First-principles data

- Al<sub>8</sub>Fe<sub>4</sub>Tb [I4/mmm]: r2SCAN meta-GGA E<sub>f</sub> -0.38 eV atom⁻¹
- VBa<sub>3</sub>O<sub>5</sub> [I4/mcm]: HSE06 hybrid DFT E<sub>f</sub> -2.80 eV atom⁻¹
- Zr8C4O3 [C2/m]: r2SCAN meta-GGA E<sub>f</sub> -1.72 eV atom⁻¹
- Al2TeSe4 [I4/m]: r2SCAN+rVV10 E<sub>f</sub> -0.72 eV atom⁻¹
- AgYSrSe<sub>3</sub> [Cmcm]: r2SCAN meta-GGA E<sub>f</sub> -1.75 eV atom⁻¹
- Nb<sub>3</sub>Sb<sub>3</sub>Te<sub>4</sub> [I-42m]: r2SCAN+rVV10 E<sub>f</sub> -0.39 eV atom⁻¹
- Y2Rh3Al [R-3m]: r2SCAN+rVV10 E<sub>f</sub> -0.94 eV atom⁻¹
- NbThN<sub>3</sub> [Cmcm]: r2SCAN meta-GGA E<sub>f</sub> -1.55 eV atom⁻¹
- Rh<sub>2</sub>Si [I4/mcm]: r2SCAN meta-GGA E<sub>f</sub> -0.61 eV atom⁻¹
- Pt<sub>2</sub>IrThB [P4mm]: r2SCAN meta-GGA E<sub>f</sub> -0.94 eV atom⁻¹
- SnGe<sub>2</sub>O<sub>6</sub> [C2]: r2SCAN meta-GGA E<sub>f</sub> -1.66 eV atom⁻¹
- ordered In<sub>0.875</sub>Al<sub>0.125</sub>As [F-43m]: r2SCAN meta-GGA E<sub>f</sub> -0.41 eV atom⁻¹